{"compound": "In2O18Se6Sr3", "space_group": "R-3c, rhombohedral", "method": "HSE06 hybrid DFT", "calculated direct gap E_g^dir [eV]": 5.38, "calculated band gap in the presence of spin-orbit coupling [eV]": 5.33}
{"compound": "magnesium nickel cobalt oxide MgNiCo2O6", "space_group": "P-1, triclinic", "method": "HSE06 hybrid DFT", "calculated direct gap E_g^dir [eV]": 2.11}
{"compound": "sodium lead chloride Na2Pb3Cl8", "space_group": "C2/m, monoclinic", "method": "HSE06 hybrid DFT", "calculated direct gap E_g^dir [eV]": 4.38, "calculated band gap in the presence of spin-orbit coupling [eV]": 3.87, "calculated direct gap E_g,dir with spin-orbit coupling included [eV]": 3.87}
{"compound": "thallium plutonium vanadium selenide Tl3Pu2VSe6", "space_group": "C2/m, monoclinic", "method": "HSE06 hybrid DFT", "calculated direct gap E_g^dir [eV]": 0.89}